Computed values

| Compound | Space group | Functional | Magnetic moment per atom [Bohr magnetons per atom] |
|---|---|---|---|
| K5ThP3 | C2/m | r2SCAN+rVV10 | 0.0 |
| LiWO2N | Cc | r2SCAN+rVV10 | 0.0 |
| alpha-LaB3O6 | - | r2SCAN+rVV10 | 0.0 |
| Pt4Zn3Ge5 | P-4m2 | r²SCAN | 0.0 |
| MgNiN | P-6m2 | GGA-PBEsol | 0.0 |
| La2InSiH3 | Amm2 | r²SCAN | 0.0 |
| Ti2Ir2AlB2 | Cmmm | GGA-PBE | 0.0 |
| TlAs4O6(N3) | P6/mmm | r2SCAN+rVV10 | 0.0 |